First-principles data

When HfSi3Ti2 (Cmmm) is calculated with LDA, the calculated VBM–CBM gap is 0.0 eV.
When B7N8Sb (Cm) (ε_[010] = -1.5%, uniaxial) is calculated with PBE+D3(BJ), the longest B bond length in the first coordination shell is 1.463 Å.
When YSbO4 (I41/amd) is calculated with GGA-PBEsol, the wavenumber of the lowest-lying optical phonon at the Brillouin zone centre (negative if imaginary) is 47.22 cm^-1.
When ordered Zr0.5Ti0.5H (Pmmm) (ε_[010] = +3%, uniaxial) is calculated with GGA-PBEsol, the lattice parameter a is 3.021 Å, the unit cell dimension b is 3.192 Å, the lattice parameter c is 4.684 Å, the calculated density is 5.189 g/cm³, the average nearest-neighbor distance is 1.909 Å and the minimum first-shell coordination distance d_min of Zr is 2.018 Å.